Cl1 N2 Sr2 in C2/c, No. 15 was studied in r2SCAN+SOC (remark: doubtful: it includes the strain energy of another functional's geometry), where its formation energy per atom equals -1.38 eV per atom.
Ga1 Hf1 V1 in P4/nmm, No. 129 was studied in LDA (remark: doubtful: it includes the strain energy of another functional's geometry), where its formation energy per atom equals -0.37 eV per atom.